HfZrTiN2 (space group Cm)
functional: r2SCAN
density of states N(E) averaged over approximately E_F ± 0.2 eV: 0.389 states/eV per atom